Calculated properties

According to PET-MAD-S 1.6 (machine-learned potential), SnGe2SeTe2 (P-3m1) has a formation energy of -0.11 eV per atom.
At the r2SCAN meta-GGA level, Nb8Ti (I4/mmm, No. 139) (-3.6% biaxial strain in the (100) plane) shows a calculated band gap of 0.00 eV.
According to r2SCAN meta-GGA, PtPdV6Si4 (Pm, No. 6) has a density of states within about 0.4 eV of the Fermi level of 0.659 states/eV per atom.
At the DFT-LDA level, MgTiIrAl (F-43m, No. 216) shows a Poisson's ratio (Hill average) of 0.297, a longitudinal speed of sound in a polycrystal of 5.736 km/s, a transverse speed of sound in a polycrystal of 3.083 km/s and an elastic Debye temperature of 420.8 K.
At the DFT-LDA level, MoRuIrO6 (P3m1, No. 156) shows a density of states within about 0.4 eV of the Fermi level of 0.402 states/eV per atom, a spin polarisation near the Fermi level of -17.15 % and a largest spin moment on one atom of 1.467 μB.
According to rVV10, C6H6N2O4S (Cc, No. 9) (+0.75% shear strain between [001] and [010]) (remark: doubtful) has an electron effective mass of 6.02 electron masses.
At the HSE03 level, In2Al2PAs3 (Cmm2, No. 35) (+3% biaxial strain in the (001) plane, other dimensions held) shows a calculated smallest direct gap of 1.183 eV.
At the DFT (PBEsol) level, chalcopyrite magnesium germanium diarsenide (at 0.5 GPa) shows a shear modulus (Hill average) of 24.65 GPa, a Young's modulus (Hill average) of 64.95 GPa, an elastic constant C11 of 88.06 GPa, an elastic constant C12 of 46.05 GPa and an elastic constant C13 of 49.98 GPa.
At the HSE06 hybrid DFT level, Y6WO12 (R-3, No. 148) shows a calculated smallest direct gap of 4.723 eV.
According to HSE06 hybrid DFT, BaCa3Te4 (Cmmm, No. 65) has a volume of 35.3 Å³ per atom.
According to HSE06 hybrid DFT, Ca2HfTiO6 (I4/m) (+2.4% uniaxial strain along [100], other dimensions held) has a calculated band gap of 4.45 eV.
At the r2SCAN+rVV10 level, SnGeIn2O5 (P3m1, No. 156) shows an onset of strong absorption (10 per μm) of 1.129 eV, a reflectance at 589 nm of 25.95 %, a refractive index at 589 nm of 2.884, an extinction coefficient at 589 nm of 0.701, a refractive index at 193 nm of 1.290 and an extinction coefficient at 193 nm of 1.510.
At the rVV10 level, RhSi4O10 (P4/ncc, No. 130) shows a magnetic moment of 0.20 μB per atom.
At the OFR2 level, Ir2Pb5 (C2/c, No. 15) (on the lattice of Ir2In5) shows a density of states within about 0.4 eV of the Fermi level of 0.528 states/eV per atom.
At the HSE06 hybrid DFT level, KNa2P (R3m, No. 160) shows a volume of 30.3 Å³ per atom.
According to PET-OMat-S (machine-learned potential), La2Sc4As2S (Cm) (-2.4% biaxial strain in the (001) plane) has an energy relative to the unstrained cell of 9.290 meV/atom and a mean in-plane stress, positive in tension of -2.591 GPa.